DFT results

[r²SCAN] missing O atom near the interface of a HfO₂ film on Ge(001), interface no. 2, lower (001) face of Ge/amorphous HfO₂, 4.4 Å from the interface into the HfO₂, site coordinated by 3 Hf (remark: one site in one model; shallow levels aren't counted; a lower structure may be missing): thermodynamically stable charge state across the entire band gap of Ge = 2 e
[HSE] O interstitial near the Ge(001) interface with Al₂O₃, 6.7 Å into the Ge from interface 2, the lower (001) face of Ge against Al2O3, bonded to 2 Ge at charge 0 (remark: one site in one model; shallow levels aren't counted): thermodynamically stable charge state across the entire band gap of Ge = 0.00 e
[HISS] O dangling bond (backed by one Ge) with added H near the interface of GeO2 on Ge(001), 5.0 Å from interface 2 on the amorphous GeO₂ side (remark: one site in one model; shallow levels aren't counted; a lower structure may be missing): thermodynamically stable charge state across the entire band gap of Ge = 0.00 e